* gas-phase reaction between RuCl4 and SiCl3 yielding RuCl3 and SiCl4 by abstraction: ωB97X-D3(BJ) (remark: a ground state's spin is unsure) Ru-Cl distance (reacting bond in the first reactant) 2.16 Å, Ru-Cl Mayer bond order (reacting bond in the first reactant) 1.10, Hirshfeld charge on the Ru in the first reactant 0.51 e
* RuCl4 + SiH3 → RuCl3 + SiH3Cl TS (abstraction, gas phase), quartet path: ωB97X-D3(BJ) Ru-Cl distance (breaking bond) 2.30 Å, Ru-Cl Mayer bond order (breaking bond) 0.82, Si-Cl distance (forming bond) 2.55 Å, Si-Cl Mayer bond order (forming bond) 0.37
* gaseous RuCl(NH2)⁻, quartet, anion of: amidochlororuthenium: ωB97X-D3(BJ) Ru-Cl distance 2.333 Å, Ru-N distance 2.012 Å, Cl-Ru-N angle 179 degrees
* gaseous RuCl2(CO)3⁻, doublet, anion of: tricarbonyldichlororuthenium: ωB97X-D3(BJ) Ru-Cl distance (center to ligand) 2.416 Å, shortest Ru-C distance (center to ligand) 1.867 Å, longest Ru-C distance (center to ligand) 1.934 Å, smallest C-Ru-C angle 93 degrees, largest C-Ru-C angle 95 degrees, smallest C-Ru-Cl angle 86 degrees